First-principles data

With rev-vdW-DF2, we obtain for the reaction SiH3N(CH3)2* → N(CH3)2* + SiH3* on Ni/Si-terminated NiSi(111) precovered with 0.6 iPr-dad per nm² (1.54 nm² cell, iPr-dad: 1,4-diisopropyl-1,4-diazabutadiene) (remark: this method missed its lab check on clean surfaces' barriers) a transition-state energy relative to the gas-phase reactant of -1.26 eV.

With LAK on r²SCAN+rVV10 geometries, we obtain for Cl_S-doped HfS2 (P-3m1) at 5.56% site fraction, 1.7×10²¹ Cl/cm³ (ordered uncharged dopants in a bulk layered crystal, r2SCAN+rVV10-optimized lattice of the undoped material, spin-orbit effects ignored) (remark: not checked against measurements) an EV(doped) − EV(undoped) with the host cores aligned of -0.143 eV, a spectral weight retained by the valence band edge of 90 %, a Cl contribution to the valence band maximum of 1.3 %, a ΔE_CBM (doped minus undoped, host cores aligned) of -0.021 eV, a fraction of spectral weight preserved at the conduction band edge of 97 % and a CBM weight on Cl of 0.4 %.